First-principles data

SbB3O6 in C2 by G0W0 with the Bethe-Salpeter equation (from r²SCAN) → energy of the lowest-lying direct excitonic state at the G₀W₀+BSE level 6.02 eV, calculated exciton binding energy included in the optical gap 1.10 eV
Na2HfS3 in C2/m by G0W0 with the Bethe-Salpeter equation (from r²SCAN) → energy of the lowest-lying direct excitonic state at the G₀W₀+BSE level 3.40 eV, calculated exciton binding energy included in the optical gap 0.31 eV
Mg5ZnO6 in C2/m by G0W0 with the Bethe-Salpeter equation (from r²SCAN) → energy of the lowest-lying direct excitonic state at the G₀W₀+BSE level 6.57 eV, calculated exciton binding energy included in the optical gap 0.65 eV
rock-salt strontium sulfide by G0W0 with the Bethe-Salpeter equation (from r²SCAN) → energy of the lowest-lying direct excitonic state at the G₀W₀+BSE level 4.60 eV, calculated exciton binding energy included in the optical gap 0.34 eV
alpha-Hf2O(PO4)2 in C2/m by G0W0 with the Bethe-Salpeter equation (from r²SCAN) → energy of the lowest-lying direct excitonic state at the G₀W₀+BSE level 6.90 eV, calculated exciton binding energy included in the optical gap 1.34 eV
HfNF in P21/c by G0W0 with the Bethe-Salpeter equation (from r²SCAN) → energy of the lowest-lying direct excitonic state at the G₀W₀+BSE level 4.10 eV, calculated exciton binding energy included in the optical gap 0.39 eV
silicon disulfide in P21/c by G0W0 with the Bethe-Salpeter equation (from r²SCAN) → energy of the lowest-lying direct excitonic state at the G₀W₀+BSE level 4.60 eV, calculated exciton binding energy included in the optical gap 0.49 eV
β-hafnium tetrafluoride by G0W0 with the Bethe-Salpeter equation (from r²SCAN) → energy of the lowest-lying direct excitonic state at the G₀W₀+BSE level 8.22 eV, calculated exciton binding energy included in the optical gap 1.54 eV
BaInAlTe4 in P4/nbm by G0W0 with the Wannier-Mott model (from r²SCAN) (remark: with the binding by the Wannier-Mott model) → energy of the lowest-lying direct excitonic state at the G₀W₀+BSE level 2.26 eV
Rb2LaIO6 in R-3m by G0W0 with the Bethe-Salpeter equation (from r²SCAN) → energy of the lowest-lying direct excitonic state at the G₀W₀+BSE level 3.96 eV
Rb2TiTeO6 in R3 by G0W0 with the Bethe-Salpeter equation (from r²SCAN) → energy of the lowest-lying direct excitonic state at the G₀W₀+BSE level 3.59 eV
Mg4ZnO5 in I4/m by G0W0 with the Bethe-Salpeter equation (from r²SCAN) → energy of the lowest-lying direct excitonic state at the G₀W₀+BSE level 6.52 eV, calculated exciton binding energy included in the optical gap 0.40 eV
HfZr3O8 in P1 by G0W0 with the Bethe-Salpeter equation (from r²SCAN) → energy of the lowest-lying direct excitonic state at the G₀W₀+BSE level 5.47 eV, calculated exciton binding energy included in the optical gap 0.64 eV
ilmenite CdSnO3 in R-3 by G0W0 with the Wannier-Mott model (from r²SCAN) (remark: with the binding by the Wannier-Mott model) → energy of the lowest-lying direct excitonic state at the G₀W₀+BSE level 3.03 eV
CdGe2O5 in P-1 by G0W0 with the Bethe-Salpeter equation (from r²SCAN) → energy of the lowest-lying direct excitonic state at the G₀W₀+BSE level 4.10 eV, calculated exciton binding energy included in the optical gap 0.26 eV
monoclinic aluminum niobate in C2/m by G0W0 with the Bethe-Salpeter equation (from r²SCAN) → energy of the lowest-lying direct excitonic state at the G₀W₀+BSE level 4.91 eV, calculated exciton binding energy included in the optical gap 1.24 eV
CaFe2O4-type calcium gallate by G0W0 with the Bethe-Salpeter equation (from r²SCAN) → energy of the lowest-lying direct excitonic state at the G₀W₀+BSE level 5.58 eV, calculated exciton binding energy included in the optical gap 0.26 eV
K2SnP2 in Ibam by G0W0 with the Bethe-Salpeter equation (from r²SCAN) → energy of the lowest-lying direct excitonic state at the G₀W₀+BSE level 2.13 eV, calculated exciton binding energy included in the optical gap 0.56 eV
magnesium metagermanate ilmenite by G0W0 with the Bethe-Salpeter equation (from r²SCAN) → energy of the lowest-lying direct excitonic state at the G₀W₀+BSE level 6.74 eV, calculated exciton binding energy included in the optical gap 0.40 eV
Ba4Hf3S10 in I4/mmm by G0W0 with the Wannier-Mott model (from r²SCAN) (remark: with the binding by the Wannier-Mott model) → energy of the lowest-lying direct excitonic state at the G₀W₀+BSE level 2.11 eV
ZnGeTeO6 in P312 by G0W0 with the Bethe-Salpeter equation (from r²SCAN) → energy of the lowest-lying direct excitonic state at the G₀W₀+BSE level 4.46 eV, calculated exciton binding energy included in the optical gap 0.27 eV
RbNdS2 in R-3m by G0W0 with the Bethe-Salpeter equation (from r²SCAN) (remark: 4f levels left out) → energy of the lowest-lying direct excitonic state at the G₀W₀+BSE level 4.08 eV, calculated exciton binding energy included in the optical gap 0.43 eV
WMo3Se8 in P-6m2 by G0W0 with the Wannier-Mott model (from r²SCAN) (remark: with the binding by the Wannier-Mott model) → energy of the lowest-lying direct excitonic state at the G₀W₀+BSE level 1.68 eV
cubic pyrochlore scandium pyrogermanate by G0W0 with the Bethe-Salpeter equation (from r²SCAN) → energy of the lowest-lying direct excitonic state at the G₀W₀+BSE level 5.69 eV, calculated exciton binding energy included in the optical gap 0.85 eV
delafossite silver indium oxide by G0W0 with the Wannier-Mott model (from r²SCAN) (remark: with the binding by the Wannier-Mott model) → energy of the lowest-lying direct excitonic state at the G₀W₀+BSE level 2.59 eV
1:2 ordered perovskite barium magnesium tantalate by G0W0 with the Bethe-Salpeter equation (from r²SCAN) → energy of the lowest-lying direct excitonic state at the G₀W₀+BSE level 4.91 eV, calculated exciton binding energy included in the optical gap 0.77 eV
CdInAlO4 in Cmcm by G0W0 with the Bethe-Salpeter equation (from r²SCAN) → energy of the lowest-lying direct excitonic state at the G₀W₀+BSE level 3.27 eV, calculated exciton binding energy included in the optical gap 0.26 eV
Mo2Te3Se in P21/m by G0W0 with the Wannier-Mott model (from r²SCAN) (remark: with the binding by the Wannier-Mott model) → energy of the lowest-lying direct excitonic state at the G₀W₀+BSE level 1.13 eV
Y4Al4O11 in P1 by G0W0 with the Bethe-Salpeter equation (from r²SCAN) → energy of the lowest-lying direct excitonic state at the G₀W₀+BSE level 3.34 eV, calculated exciton binding energy included in the optical gap 0.42 eV
ZnMo2Re2S8 in Imm2 by G0W0 with the Wannier-Mott model (from r²SCAN) (remark: with the binding by the Wannier-Mott model) → energy of the lowest-lying direct excitonic state at the G₀W₀+BSE level 1.82 eV
wolframite indium tantalate by G0W0 with the Bethe-Salpeter equation (from r²SCAN) → energy of the lowest-lying direct excitonic state at the G₀W₀+BSE level 5.26 eV, calculated exciton binding energy included in the optical gap 0.66 eV
MgTiN2 in R-3m by G0W0 with the Wannier-Mott model (from r²SCAN) (remark: with the binding by the Wannier-Mott model) → energy of the lowest-lying direct excitonic state at the G₀W₀+BSE level 2.47 eV